DFT (r2SCAN) run on BaGa4O7 (P63/m) finished: strongest infrared line = 450 cm-1, strongest infrared line's intensity = 2132 km/mol, total infrared intensity = 7596 km/mol, highest polar longitudinal frequency = 818 cm-1
r2SCAN and HSE06 run on AlMo4S8 (F-43m) finished: strongest infrared line = 437 cm-1, strongest infrared line's intensity = 977 km/mol, total infrared intensity = 1527 km/mol, highest polar longitudinal frequency = 469 cm-1
DFT (r2SCAN) run on Ti2Ni2InBi (I-42d) finished: strongest infrared line = 234 cm-1, strongest infrared line's intensity = 1026 km/mol, total infrared intensity = 2642 km/mol, highest polar longitudinal frequency = 274 cm-1
DFT (r2SCAN) run on dihydroxyaluminum sodium carbonate (Imma) finished: strongest infrared line = 3384 cm-1, strongest infrared line's intensity = 1946 km/mol, total infrared intensity = 8485 km/mol, highest polar longitudinal frequency = 3470 cm-1